Calculated properties

Within GGA-PBEsol, AuNa2AsS4 in Pmn2_1, #31 is found to have a reciprocal of the direction-averaged inverse hole effective mass of 1.132 m_0.
MgCd2Zn3Te6 in Cm, #8 ((010) biaxial strain, ε = -2.25%) was studied in r²SCAN, where its reciprocal of the direction-averaged inverse hole effective mass equals 0.283 m_0, its elastic strain energy equals 8.259 meV/atom and its ⟨σ_∥⟩ (tension positive) equals -1.792 GPa.
TlLiHgTe2 in I-4m2 was studied in LDA, where its reciprocal of the direction-averaged inverse hole effective mass equals 0.251 m_0, its arithmetic mean of the Voigt and Reuss shear moduli equals 9.02 GPa, its E_Hill equals 24.87 GPa, its elastic stiffness coefficient c11 equals 57.45 GPa and its elastic stiffness coefficient c12 equals 16.72 GPa.
Within HSE, wolframite-type GaTaO4 in P2/c (remark: doubtful) is found to have a reciprocal of the direction-averaged inverse hole effective mass of 1.303 m_0.
TlIF6 in R-3m, #166 (fixed CsIF6 cell) was studied in LDA, where its reciprocal of the direction-averaged inverse hole effective mass equals 3.755 m_0.
Within r²SCAN, hexagonal Ge2Bi2Te5 in P-3m1, #164 is found to have a reciprocal of the direction-averaged inverse hole effective mass of 0.131 m_0.
MgBe3Se4 in P-43m, #215 ((001) biaxial strain, ε = +1.5%) was studied in GGA-PBEsol, where its reciprocal of the direction-averaged inverse hole effective mass equals 0.461 m_0, its elastic strain energy equals 2.560 meV/atom and its ⟨σ_∥⟩ (tension positive) equals 1.446 GPa.
Within r²SCAN, InS in Pnnm (+3% shear strain between [010] and [001]) is found to have a reciprocal of the direction-averaged inverse hole effective mass of 0.554 m_0, an elastic strain energy of 1.285 meV/atom and a stress in shear of 0.540 GPa.
Within r2SCAN+D3(BJ), C38H22 in P2_1/c, #14 (external pressure of 0.5 GPa) (remark: doubtful: two programs disagree under rVV10) is found to have a reciprocal of the direction-averaged inverse hole effective mass of 2.852 m_0.
Mg2CuAlTe4 in I-42m, #121 was studied in GGA-PBEsol, where its reciprocal of the direction-averaged inverse hole effective mass equals 0.434 m_0, its arithmetic mean of the Voigt and Reuss shear moduli equals 16.13 GPa, its E_Hill equals 43.26 GPa, its elastic stiffness coefficient c11 equals 58.03 GPa and its elastic stiffness coefficient c12 equals 38.39 GPa.
Within r²SCAN, Al3BAs3Sb in Amm2 is found to have a reciprocal of the direction-averaged inverse hole effective mass of 0.239 m_0.
In6Se5S in P3m1, #156 was studied in rev-vdW-DF2 (remark: doubtful: the gap is so narrow that the bands may be inverted), where its reciprocal of the direction-averaged inverse hole effective mass equals 0.091 m_0.